Computed values

r2SCAN ΔSCF on r2SCAN+rVV10 geometries run on bare Rh(111) surface, surface Rh atom (bonded to H and 9 Rh; level with the adsorbate-free surface's top heavy atom; one of 2 alike) beside reacted MeSH (split into CH3S (on Rh) and H (on Rh)), coverage 1.01 per nm² (remark: its lab check passed, but had no case like this; other products may be lower) finished: EB(Rh 3d5/2) (EF = 0, calibrated to one experimental line) = 306.82 eV, Rh 3d5/2 CLS relative to the substrate component = -0.40 eV, initial-state contribution to the Rh 3d5/2 core-level shift relative to the substrate peak = -0.45 eV, Rh 3d5/2 XPS shift due to final-state effects, measured from the substrate's own peak = 0.05 eV